Calculated properties

r2SCAN predicts that Ni migration by the interstitial mechanism in Cu2O [Pn-3m] (path: the lowest for long-range travel, charge +1) (remark: a rival form or path lies close; the supercell may bias an open shell's anisotropy; a doubtful electronic state; not checked against measurements) has a slope of the migration barrier with tensile biaxial strain in the (001) plane (minimum over orientations) of -12 meV/%, a slope of the migration barrier with tensile biaxial strain in the (001) plane (maximum over orientations) of 25 meV/%, a slope of the migration barrier with tensile strain under uniaxial stress along [110] (minimum over orientations) of -26 meV/% and a slope of the migration barrier with tensile strain under uniaxial stress along [110] (maximum over orientations) of 21 meV/%.